Calculations on an O atom (bonded to 2 In and 1 Ga; 3.02 Å from the defect) at interstitial H (charge -1; as a hydroxyl; nearest metals Ga at 2.4 Å, Ga at 2.4 Å, Zn at 2.6 Å, Zn at 3.1 Å and Zn at 3.1 Å) in amorphous InGaZnO4 with r2SCAN meta-GGA (remark: such values missed their lab check; a learned potential made the glass; metals trap two of the electrons, and in HSE06 such forms are almost never as stable as charge +1; includes a lasting rearrangement of the glass) yield a quadrupole coupling C_Q of ¹⁷O of 5.33 MHz and a field-gradient asymmetry η of 0.56. With LAK on r2SCAN geometries, we obtain for an O atom (bonded to 4 In; 3.95 Å from the defect) at an O vacancy holding two H (charge +2; as one H on metal and a hydroxyl; the missing O was bonded to 1 In, 1 Ga and 2 Zn; nearest metals Ga at 1.8 Å, Zn at 2.1 Å, In at 2.5 Å, Zn at 2.9 Å and Zn at 3.5 Å) in non-crystalline In–Ga–Zn oxide with [In]:[Ga]:[Zn] = 4:2:3 (remark: such values missed their lab check; a learned potential made the glass) a quadrupole coupling C_Q of ¹⁷O of 2.14 MHz.